Compound & Functional & Remark & Result \\
\hline
orthorhombic SnS(100)/rhombohedral Al$_4$C$_3$(0001) stack & r²SCAN+rVV10 & - & work of separation 0.54 J m-2; shortest distance across the interface 2.89 angstrom; dipole-induced potential shift at the interface -0.04 eV \\
W(110) bonded to Zr-ended orthorhombic perovskite-type CaZrO$_3$(010) & r²SCAN+rVV10 & this method failed a lab check: a work of adhesion's change between two substrates & work of separation 1.97 J m-2; work of adhesion (lesser of the work of separation and twice the metal surface energy) 1.97 J m-2; contact angle 120 ° \\
AlN(000$\bar{1}$) with a PdIn overlayer & r²SCAN with HSE06 band edges & this method failed its lab check & n-type Schottky barrier height 3.74 eV; p-type Schottky barrier height 1.87 eV \\
tetragonal InGaSb$_2$(100) [zincblende (110)]/hexagonal BeO(10$\bar{1}$0) heterostructure & r²SCAN+rVV10 with HSE06 band edges & - & band offset VBM(InGaSb$_2$) − VBM(BeO) 4.35 eV; band offset CBM(InGaSb$_2$) − CBM(BeO) -5.14 eV \\